DFT-PBEsol gives ordered Na0.5Li0.5NbO3 (R3) (+1.5% biaxial strain in the (11-20) plane) a unit cell dimension c of 14.01 Å, a ρ of 4.469 g/cc, an avg. NN distance rNN of 1.953 Å, a shortest Nb–X distance (X in the first shell) of 1.873 Å, a longest Nb–neighbour distance in the first coordination sphere of 2.168 Å and an εzz (z normal to the (11-20) plane) of -0.891 %. DFT-r2SCAN predicts that KLiNb2O6 (R3m) (+0.8% biaxial strain in the (0001) plane) (remark: doubtful) has a unit cell dimension c of 16.21 Å. In experiments on unstrained Ru (hcp, P63/mmc), a = 2.699, c = 4.273 Å. In experiments on unstrained Ru (hexagonal, P63/mmc), the density is 12.4 g/cm³. DFT-PBE predicts that hcp Ru (P63/mmc) (+1.5% biaxial strain in the (10-10) plane) has a unit cell dimension c of 4.359 Å, a ρ of 11.95 g/cc, an avg. NN distance rNN of 2.685 Å, a shortest Ru–X distance (X in the first shell) of 2.685 Å, a longest Ru–neighbour distance in the first coordination sphere of 2.760 Å and an εzz (z normal to the (10-10) plane) of -0.915 %. DFT-r2SCAN predicts that Sc4InN5 (R-3m) (+1.5% uniaxial strain along [11-20]) has a unit cell dimension c of 39.05 Å, a ρ of 5.125 g/cc, an avg. NN distance rNN of 2.253 Å, a shortest In–X distance (X in the first shell) of 2.297 Å, a longest In–neighbour distance in the first coordination sphere of 2.328 Å and a strain averaged over the two transverse directions of -0.288 %. DFT-PBEsol predicts that N5 Nb2 Ti2 V1 (I4mm) (-1% biaxial strain in the (100) plane) has a unit cell dimension c of 21.14 Å, a ρ of 6.974 g/cc, an avg. NN distance rNN of 2.074 Å, a shortest Nb–X distance (X in the first shell) of 2.066 Å, a longest Nb–neighbour distance in the first coordination sphere of 2.186 Å and an εzz (z normal to the (100) plane) of 0.864 %. DFT-r2SCAN predicts that K2 O7 Zn6 (P42/mnm) (+0.75% biaxial strain in the (100) plane) has a unit cell dimension c of 3.351 Å, a ρ of 4.898 g/cc, an avg. NN distance rNN of 2.044 Å, a shortest O–X distance (X in the first shell) of 1.869 Å, a longest O–neighbour distance in the first coordination sphere of 2.077 Å and an εzz (z normal to the (100) plane) of -0.555 %. DFT-PBEsol gives As2 Cl12 Cs4 Mg1 (R-3m) (+1% biaxial strain in the (10-10) plane) a unit cell dimension c of 35.88 Å, a ρ of 3.389 g/cc, an avg. NN distance rNN of 2.651 Å, a shortest As–X distance (X in the first shell) of 2.323 Å, a longest As–neighbour distance in the first coordination sphere of 2.323 Å and an εzz (z normal to the (10-10) plane) of -0.594 %. DFT-PBEsol gives Cl1 In4 La3 (I4/mcm) (-4.5% biaxial strain in the (100) plane) a unit cell dimension c of 11.12 Å, a ρ of 7.442 g/cc, an avg. NN distance rNN of 2.858 Å, a shortest Cl–X distance (X in the first shell) of 2.779 Å, a longest Cl–neighbour distance in the first coordination sphere of 3.389 Å and an εzz (z normal to the (100) plane) of 3.029 %. DFT-PBEsol predicts that O4 Pb1 Ru1 (P-421m) (-2% biaxial strain in the (100) plane) has a unit cell dimension c of 6.513 Å, a ρ of 8.449 g/cc, an avg. NN distance rNN of 1.965 Å, a shortest Ru–X distance (X in the first shell) of 1.915 Å, a longest Ru–neighbour distance in the first coordination sphere of 1.988 Å and an εzz (z normal to the (100) plane) of 2.586 %. In experiments on unstrained LaOCl (PbFCl type, P4/nmm), a = 4.119, c = 6.883 Å and the density is 5.41 g/cm³ (X-ray density from lattice constants, X-ray diffraction). DFT-PBE gives tetragonal lanthanum oxychloride (P4/nmm) (+1.5% biaxial strain in the (100) plane) a unit cell dimension c of 7.091 Å, a ρ of 5.206 g/cc, an avg. NN distance rNN of 2.665 Å, a shortest O–X distance (X in the first shell) of 2.378 Å, a longest O–neighbour distance in the first coordination sphere of 2.422 Å and an εzz (z normal to the (100) plane) of -1.042 %. DFT-PBEsol predicts that Sn2GeTe3 (P-3m1) (-0.8% biaxial strain in the (10-10) plane) has a unit cell dimension c of 10.58 Å, a ρ of 6.668 g/cc, an avg. NN distance rNN of 3.038 Å, a shortest Te–X distance (X in the first shell) of 2.967 Å, a longest Te–neighbour distance in the first coordination sphere of 3.118 Å and an εzz (z normal to the (10-10) plane) of 0.643 %. DFT-PBE predicts that ordered Al0.5In1.5O3 (R3) (-1.6% biaxial strain in the (11-20) plane) has a unit cell dimension c of 14.03 Å, a ρ of 6.611 g/cc, an avg. NN distance rNN of 2.001 Å, a shortest O–X distance (X in the first shell) of 1.910 Å, a longest O–neighbour distance in the first coordination sphere of 2.313 Å and an εzz (z normal to the (11-20) plane) of 1.307 %.